DFT results

With SCAN, we obtain for a Te_Bi⁰ center in CuBiOTe (No. 129) (32-atom supercell, elemental reference states) (remark: doubtful: it includes the strain energy of another functional's geometry) a formation energy E_f of 1.70 eV.
Calculations on a Laᵢ⁰ center in La₅Bi₃ (No. 193) (supercell of 32 atoms) with PBE yield a density of states within about 0.4 eV of the Fermi energy of 1.055 states/eV per atom.
Calculations on the (11-20) surface of KYS2 (R-3m) (6.1 Å film) with PBE yield a CBM depth below vacuum of 2.46 eV.
With HSE06@PBE, we obtain for In₂PBr(100) (No. 31) (8.3 Å thick film) a calculated direct gap Eg,dir of 1.423 eV.
With PBEsol, we obtain for a Bi_Si center in Mn5Si3-type Y₅Si₃ (x_Bi = 8.33%) a density of states within about 0.4 eV of the Fermi energy of 0.683 states/eV per atom.
Calculations on the (010) surface of ScTaPt2 (Amm2) (4.4 Å film) with PBEsol yield a density of states within about 0.2 eV of the Fermi energy of 0.910 states/eV per atom.
Calculations on a neutral In interstitial in ScInGa2Se6 (P-3m1) (40-atom cell) with PBE yield a density of states within about 0.4 eV of the Fermi energy of 0.185 states/eV per atom.
With PBEsol, we obtain for a Tl_Cd center in Cu₂CdSiSe₄ (No. 82) (substitution level 1/4) a lattice parameter a of 5.624 angstrom, a c lattice constant of 11.36 angstrom, an average distance from the dopant site to its 4 nearest neighbors of 2.802 angstrom and a ΔV/V (per-atom volumes) of 1.620 %.
Calculations on ordered Ga₃.₅Al₀.₅NP₃ (No. 8) with PBE yield a lattice parameter a of 6.455 angstrom, a lattice parameter b of 3.727 angstrom and a c lattice constant of 24.55 angstrom.
With PBEsol, we obtain for a Sb_Ga⁰ center (site 3 of 3) in ordered Ga₀.₆Al₀.₄As₀.₂Sb₀.₈ (No. 8) (supercell of 30 atoms) a density of states within about 0.4 eV of the Fermi energy of 0.169 states/eV per atom.
With PBEsol, we obtain for VFe₂Co (No. 123) (remark: doubtful) a calculated energy band gap of 0.00 eV.
Calculations on I substituting for Te in a sheet of BiSbSe2Te (14.3% I) with HSE03 yield a calculated maximum bandgap in the neighbourhood of the Fermi energy of 1.003 eV, a calculated gap between the highest occupied and lowest unoccupied levels of 0.000 eV and a largest atomic spin magnetic moment of 0.046 μB.